formula  system  theory  remark  result
P-4m2 GaAlAs2 with 3.4×10²⁰ C atoms/cm³ occupying 1.56% of the As positions  ordered-alloy model without spin-orbit coupling, periodic arrangement of neutral dopant atoms, undoped bulk r2SCAN cell dimensions  LAK on r2SCAN geometries  not checked against measurements  energy of the Γ valley above the CBM (undoped) 0.144 eV; conduction valley shift (E_Γ − E_c)_doped − (E_Γ − E_c)_undoped -0.042 eV; E_C at 0.94 of ΓM minus E_CBM (undoped host) 0.248 eV; doping-induced change in the separation from the CB minimum of the conduction valley at 0.94 along Γ→M 0.018 eV
P-4m2 GaAlAs2 with 3.4×10²⁰ Mg atoms/cm³ occupying 3.12% of the Ga positions  ordered-alloy model without spin-orbit coupling, periodic arrangement of neutral dopant atoms, undoped bulk r2SCAN cell dimensions  LAK on r2SCAN geometries  not checked against measurements  energy of the Γ valley above the CBM (undoped) 0.144 eV; conduction valley shift (E_Γ − E_c)_doped − (E_Γ − E_c)_undoped -0.002 eV; E_C at 0.94 of ΓM minus E_CBM (undoped host) 0.248 eV; doping-induced change in the separation from the CB minimum of the conduction valley at 0.94 along Γ→M -0.013 eV
bulk Ge (Fd-3m) containing Mn_Ge defects at a site fraction of 1.56% (6.8×10²⁰ cm⁻³)  periodically repeated neutral dopants, lattice constants fixed at the undoped r2SCAN values, no SOC, L-point conduction band edge  LAK on r2SCAN geometries  not checked against measurements; its carriers are neither clearly free nor bound  energy of the Γ valley above the CBM (undoped) 0.032 eV; conduction valley shift (E_Γ − E_c)_doped − (E_Γ − E_c)_undoped 0.008 eV; E_Δ − E_CBM (undoped, valley at k = 0.81 k_X) 0.301 eV; doping-induced change in the Δ-valley energy (k = 0.81 ΓX) relative to the conduction band edge -0.060 eV
1.56 at.% V-substituted Ge (Fd-3m, impurity density 6.8×10²⁰ cm⁻³)  periodically repeated neutral dopants, lattice constants fixed at the undoped r2SCAN values, no SOC, L-point conduction band edge  LAK on r2SCAN geometries  not checked against measurements  energy of the Γ valley above the CBM (undoped) 0.032 eV; conduction valley shift (E_Γ − E_c)_doped − (E_Γ − E_c)_undoped 0.009 eV; E_Δ − E_CBM (undoped, valley at k = 0.81 k_X) 0.301 eV; doping-induced change in the Δ-valley energy (k = 0.81 ΓX) relative to the conduction band edge 0.008 eV
GaAlAs2 (space group P-4m2) with 6.25% of the As atoms replaced by Si (1.4×10²¹ cm⁻³)  ordered-alloy model without spin-orbit coupling, periodic arrangement of neutral dopant atoms, undoped bulk r2SCAN cell dimensions  DFT-r2SCAN  not checked against measurements  energy of the Γ valley above the CBM (undoped) 0.074 eV; conduction valley shift (E_Γ − E_c)_doped − (E_Γ − E_c)_undoped 0.037 eV; E_C at 0.94 of ΓM minus E_CBM (undoped host) 0.303 eV; doping-induced change in the separation from the CB minimum of the conduction valley at 0.94 along Γ→M -0.045 eV